compound; space group; case; theory; extinction ratio of the wire-grid polariser at a wavelength of 385 nm [dB]; wire-grid transmission for the passed polarisation at 385 nm [%]
cubic protactinium boride (PaB12); Fm-3m, No. 225; gap: HSE06, wavelength: 385, period: 100, width: 30, height: 150; Meep, on r2SCAN; 40.2; 65